Calculated properties

When the (010) surface of FeNiB (Ima2) (5.0 Å film) is calculated with r2SCAN, the density of states within about 0.2 eV of the Fermi energy is 0.559 states/eV per atom, the spin polarisation in the vicinity of the Fermi level is -51.28 % and the maximum spin magnetic moment on a single atom is 2.756 Bohr magnetons. When Mg$_2$HgZn$_3$O$_6$ (C2, no. 5) is calculated with MACE-MPA-0+D3(BJ) (machine-learned potential), the ΔE$_f$ is -1.78 eV atom⁻¹.